DFT results

HSE06 run on rhombohedral CKO3 (R-3c) finished: E_f = -1.26 eV per atom
HSE06 run on tetragonal AgNiTe (P4/nmm) finished: E_f = -0.11 eV per atom